Calculated properties

[DFT-HSE06] YScBr6 [C2]: calculated band gap E_g = 4.3 eV
[DFT-HSE06] Fr2AmTe3O12 [R-3m]: calculated band gap E_g = 3.2 eV